Simulation summary

| Formula | Symmetry | System | Method | Remark | Formation energy [eV per atom] | measured |
|---|---|---|---|---|---|---|
| Hg2Ca2AsSb | No. 99 | - | DFT-PBEsol | doubtful: it includes the strain energy of another functional's geometry | -0.50 | - |
| VNb2GeSi5 | No. 107 | - | PW91 | - | -0.34 | - |
| Na3Li2F5 | No. 166 | - | DFT-PBEsol | - | -2.78 | - |
| In2PBr | P-6m2 | - | MACE-MPA-0 (machine-learned potential) | doubtful: it includes the strain energy of another functional's geometry | -0.23 | - |
| TiSeTe | - | ultrathin sheet | DFT-r2SCAN | - | -1.06 | - |
| CSi3 | P3m1 | - | DFT-PBE | - | 0.29 | - |
| InGa4AlP6 | No. 146 | - | MACE-MPA-0 (machine-learned potential) | - | -0.41 | - |
| Ni3ZnO4 | No. 223 | - | DFT (LDA) | doubtful: it includes the strain energy of another functional's geometry | -1.21 | - |
| Cu2Zn3O5 | R3m | - | DFT-PBEsol | - | -1.06 | - |
| TaN | I41md | - | DFT-r2SCAN | - | -1.30 | TaN (B35 type, P6/mmm): formation enthalpy -59 kcal/mol (298 K) |
| Ru2RhCo | No. 25 | - | PET-OMat-S (machine-learned potential) | - | 0.08 | - |
| ScBa2BiO6 | No. 123 | - | LAK | doubtful: it includes the strain energy of another functional's geometry | -2.65 | - |